| Formula | Case | Theory | Remark | Bond dissociation energy at 0 K [eV] |
|---|---|---|---|---|
| separation of gas-phase Bi(SiH<sub>3</sub>) into neutral Bi and SiH<sub>3</sub> fragments | - | ωB97M-V//ωB97X-D3(BJ) | not checked against measurements | 2.07 |
| homolytic cleavage of the Sb–H bond in gaseous SbH | - | CCSD(T)//ωB97X-D3(BJ) | not checked against measurements | 2.41 |
| IrOF<sub>2</sub> + O channel of gas-phase IrO<sub>2</sub>F<sub>2</sub> dissociation | - | ωB97M-V//ωB97X-D3(BJ) | not checked against measurements | 2.89 |
| SiCl(PH<sub>3</sub>) + Cl channel of gas-phase SiCl<sub>2</sub>(PH<sub>3</sub>) dissociation | - | B2GP-PLYP-D3(BJ)//ωB97X-D3(BJ) | not checked against measurements | 4.10 |
| the gas-phase dissociation CF3CH2CF3 → CF3CH2 + CF3 | parent molecule: 1,1,1,3,3,3-hexafluoropropane | r²SCAN-D4//ωB97X-D3(BJ) | not checked against measurements | 3.81 |
| IrHF<sub>2</sub> + F channel of gas-phase IrHF<sub>3</sub> dissociation | - | CCSD(T)//ωB97X-D3(BJ) | not checked against measurements | 2.74 |
| CH<sub>2</sub>C + H channel of gas-phase C<sub>2</sub>H<sub>3</sub> dissociation | parent molecule: vinyl radical | r²SCAN-D4//ωB97X-D3(BJ) | not checked against measurements | 3.65 |
| bond scission in a free Mo(CO)3(PF3) molecule to form Mo(CO)2(PF3) and CO | - | B2GP-PLYP-D3(BJ)//ωB97X-D3(BJ) | not checked against measurements | 1.64 |
| gas-phase dissociation TeMe(SiH3) → TeMe + SiH3 | - | B2GP-PLYP-D3(BJ)//ωB97X-D3(BJ) | not checked against measurements | 2.59 |
| the gas-phase dissociation SiBrI → SiI + Br | - | r²SCAN-D4//ωB97X-D3(BJ) | not checked against measurements | 3.63 |
| SeCl + O channel of gas-phase SeOCl dissociation | - | CCSD(T)//ωB97X-D3(BJ) | not checked against measurements | 3.92 |
| TaO + I channel of gas-phase TaOI dissociation | - | ωB97M-V//ωB97X-D3(BJ) | not checked against measurements; includes a large, rough spin-orbit shift; a ground state's spin is unsure | 2.74 |
| gas-phase dissociation GaMe(NMe2)2 → Ga(NMe2)2 + CH3 | - | PBE0-D3(BJ)//ωB97X-D3(BJ) | not checked against measurements | 3.18 |
| gas-phase dissociation Si(OH)2(OEt) → Si(OH)2 + OEt | - | B2GP-PLYP-D3(BJ)//ωB97X-D3(BJ) | not checked against measurements; a structure keeps a stray imaginary mode | 2.88 |
| the gas-phase dissociation GaClBr → GaBr + Cl | - | CCSD(T)//ωB97X-D3(BJ) | not checked against measurements | 2.02 |
| the gas-phase dissociation MoCpBr2 → MoCpBr + Br | - | B2GP-PLYP-D3(BJ)//ωB97X-D3(BJ) | not checked against measurements | 3.30 |
| the gas-phase dissociation CCl2BrI → CCl2I + Br | - | CCSD(T)//ωB97X-D3(BJ) | not checked against measurements | 2.22 |
| the gas-phase dissociation IrCl(CO) → IrCl + CO | - | CCSD(T)//ωB97X-D3(BJ) | not checked against measurements | 2.54 |
| the gas-phase dissociation GeCl4(NMe3) → GeCl4 + NMe3 | - | ωB97M-V//ωB97X-D3(BJ) | not checked against measurements | 0.25 |
| gas-phase dissociation SiMe2(OSiH3) → SiMe2 + SiH3O | - | B2GP-PLYP-D3(BJ)//ωB97X-D3(BJ) | not checked against measurements | 4.67 |
| IrBr + O channel of gas-phase IrOBr dissociation | - | B2GP-PLYP-D3(BJ)//ωB97X-D3(BJ) | not checked against measurements | 5.48 |
| gas-phase dissociation AlMe2(NMe3) → AlMe2 + NMe3 | - | B2GP-PLYP-D3(BJ)//ωB97X-D3(BJ) | not checked against measurements | 1.01 |
| GeF<sub>3</sub> + H channel of gas-phase GeHF<sub>3</sub> dissociation | - | B2GP-PLYP-D3(BJ)//ωB97X-D3(BJ) | not checked against measurements | 3.58 |
| gas-phase dissociation BCl2(OEt) → BCl2 + OEt | - | PBE0-D3(BJ)//ωB97X-D3(BJ) | not checked against measurements; a structure keeps a stray imaginary mode | 5.56 |
| gas-phase dissociation Zr(OMe)4(NH3) → Zr(OMe)3(NH3) + OCH3 | - | r²SCAN-D4//ωB97X-D3(BJ) | not checked against measurements | 4.59 |
| gas-phase dissociation Ga(SiMe3)Cl2 → GaCl2 + SiMe3 | - | B2GP-PLYP-D3(BJ)//ωB97X-D3(BJ) | not checked against measurements | 3.18 |
| AlF + H channel of gas-phase AlHF dissociation | - | B2GP-PLYP-D3(BJ)//ωB97X-D3(BJ) | not checked against measurements | 1.37 |
| gas-phase dissociation LuMe2 → LuMe + CH3 | - | CCSD(T)//ωB97X-D3(BJ) | not checked against measurements | 1.96 |
| gas-phase dissociation GeMe(OH)2 → Ge(OH)2 + CH3 | - | CCSD(T)//ωB97X-D3(BJ) | not checked against measurements | 0.96 |
| the gas-phase dissociation GeF2Cl2 → GeFCl2 + F | - | r²SCAN-D4//ωB97X-D3(BJ) | not checked against measurements | 5.06 |
| the gas-phase dissociation CF3CHO → CF3 + HCO | parent molecule: trifluoroacetaldehyde | CCSD(T)//ωB97X-D3(BJ) | not checked against measurements | 3.54 |
| SeF + F channel of gas-phase SeF<sub>2</sub> dissociation | - | CCSD(T)//ωB97X-D3(BJ) | not checked against measurements | 3.57 |